First-principles data

compound  system  functional  remark  result
reaction Ru(dmbd)(CO)3* → Ru(CH3C(CH2)C(CH2)CH2)(CO)3* + H* on Ru(10-15)  dmbd: 2,3-dimethylbutadiene  harmonic transition-state theory on rev-vdW-DF2  this method missed its lab check on barriers; it probably has a faster way to split; only an estimate, as no saddle converged  log10 of the forward rate constant in s⁻¹ (200 °C) 9.9; log10 of the forward rate constant in s⁻¹ (300 °C) 10.5; log10 of the forward rate constant in s⁻¹ (400 °C) 11.0; log10 of the backward rate constant in s⁻¹ (300 °C, per site at unit coverages) -0.5; log10 of the reaction probability per collision from the gas (300 °C) 0.0
Mo(NO)(ads) → Mo(ads) + NO(ads) on Mo(321)  -  harmonic transition-state theory on rev-vdW-DF2  this method missed its lab check on barriers; a ligand is bound by another atom than usual  log10 of the forward rate constant in s⁻¹ (200 °C) 6.5; log10 of the forward rate constant in s⁻¹ (300 °C) 7.7; log10 of the forward rate constant in s⁻¹ (400 °C) 8.5
elementary step CH3CCHC* + * → CH2CCHC* + H* on Rh(111)  -  harmonic transition-state theory on optB88-vdW//rev-vdW-DF2  the same calculation in rev-vdW-DF2 missed its lab check on barriers  log10 of the forward rate constant in s⁻¹ (200 °C) 8.0; log10 of the forward rate constant in s⁻¹ (300 °C) 8.8; log10 of the forward rate constant in s⁻¹ (400 °C) 9.3; log10 of the backward rate constant in s⁻¹ (300 °C, per site at unit coverages) 7.4
the reaction IrO(chd)* → Ir(chd)* + O* on Ir(111)  chd: 1,3-cyclohexadiene  harmonic transition-state theory on rev-vdW-DF2  this method missed its lab check on barriers  log10 of the forward rate constant in s⁻¹ (200 °C) 9.4; log10 of the forward rate constant in s⁻¹ (300 °C) 10.2; log10 of the forward rate constant in s⁻¹ (400 °C) 10.7; log10 of the backward rate constant in s⁻¹ (300 °C, per site at unit coverages) 7.9